Computed values

Formula  Case  Method  Remark  Calculated band center of the majority-spin Cd p states within the gap relative to E_VBM [eV]  Calculated lowest energy of the majority-spin Cd p-like state in the forbidden gap, measured from the valence-band maximum [eV]  Calculated highest energy of the majority-spin Cd p-like gap state above the top of the valence band [eV]  Occupancy of the majority-spin Cd p level in the band gap [%]  Share on Cd of the majority-spin Cd p level in the gap [%]
P63mc 4H-SiC with 1.56% substitution of C by Cd (7.6×10²⁰ cm⁻³)  periodic supercell, dopant charge state q = 0, h site next to 4 Si, undoped r2SCAN cell parameters, site point group 3m, SOC not included  TASK on r2SCAN geometries  not checked against measurements  1.75  1.52  2.04  100  30